Calculations on NbCoNiAl [F-43m] (+2% uniaxial strain along [111]) with r²SCAN yield a V/N of 13.4 Å3/atom.

Calculations on A15 Zr$_3$Au with r2SCAN+SOC yield a formation enthalpy of -0.41 eV per atom.

With HSE06+D3(BJ), we obtain for monoclinic In$_3$Ga$_3$SSe$_5$ [Cm] (biaxially strained by +1.5% in the (001) plane) a calculated electronic band gap of 1.48 eV.

With LAK, we obtain for tetragonal CaCuMnGe$_2$ [I-4m2] (remark: doubtful: it includes the strain energy of another functional's geometry) a formation enthalpy of -0.35 eV per atom.